Simulation summary

Formula	Space group	System	Functional	Remark	Result
cluster of 6 bismuth atoms on the molybdenum (110) surface with half a monolayer of oxygen ordered (2×1) in threefold hollow sites	-	lowest-energy isomer identified, without surface reaction	r²SCAN+rVV10	this method missed its lab check; a larger cell may hold a lower, longer shape; rests on an intact structure that is metastable against reacting with the surface; the flat form isn't level	single-atom removal energy, referenced to an isolated adatom on the surface 0.02 eV
gaseous IF3	-	name: iodine trifluoride	G0W0@ωB97X-D3(BJ)//ωB97X-D3(BJ)	-	EB of occupied level 1 (numbered from the HOMO, degenerate levels grouped) 11.3 eV; EB of occupied level 2 (numbered from the HOMO, degenerate levels grouped) 13.7 eV; EB of occupied level 3 (numbered from the HOMO, degenerate levels grouped) 14.6 eV; EB of occupied level 4 (numbered from the HOMO, degenerate levels grouped) 15.1 eV; EB of occupied level 5 (numbered from the HOMO, degenerate levels grouped) 15.5 eV; EB of occupied level 6 (numbered from the HOMO, degenerate levels grouped) 16.5 eV
zinc-blende gallium phosphide	F-43m	vacancy–magnesium complex (v_P–Mg_Ga), charge +1, spin 1/2, about C3v symmetry, nucleus: Mg with 3 P at 2.46 Å, part of the defect, 3.95 Å from the atom with the most spin	hybrid DFT (HSE06)	this charge is never the stable one	²⁵Mg NQCC 18.0 MHz; asymmetry parameter η 0.00; net spin within the atom's Voronoi cell 0.146 electrons; site-projected net spin of s character (PAW sphere) 0.002 electrons; p-orbital spin population in the atom's PAW sphere 0.008 electrons
surface reaction Al(CH3)2Cl(ads) → Al(CH3)2(ads) + Cl(ads) on Al/Ni-terminated NiAl(110) initially covered with CH2CHCH2 at 3.2 per nm²	-	surface cell area 0.94 nm²	harmonic transition-state theory on rev-vdW-DF2	this method missed its lab check on clean surfaces' barriers; the saddle has no imaginary mode on a rigid slab; may be too fast, as any rise to the separated fragments isn't counted	decadic logarithm of the forward rate coefficient in s⁻¹ at 200 °C 6.8; decadic logarithm of the forward rate coefficient in s⁻¹ at 300 °C 7.9; decadic logarithm of the forward rate coefficient in s⁻¹ at 400 °C 8.6; common logarithm of the reaction probability per surface collision from the gas phase at 300 °C, layer blocking not included -1.7